First-principles data

SiI<sub>2</sub>(ads) → SiI(ads) + I(ads) on Si-terminated tetragonal MoSi<sub>2</sub>(112) | optB88-vdW//rev-vdW-DF2 (remark: the same calculation in rev-vdW-DF2 missed its lab check; a pose with a barely broken bond is lower) | E<sub>TS</sub> − E<sub>IS</sub>, with the adsorbed reactant as initial state 0.05 eV
the reaction BH2OC(CH3)(CHC(CH3)(O))* → acac* + BH2* on Mo(111), acac: acetylacetonate | RPBE//rev-vdW-DF2 | E<sub>TS</sub> − E<sub>IS</sub>, with the adsorbed reactant as initial state 0.21 eV | E<sub>TS</sub> relative to the gas-phase reactant -0.93 eV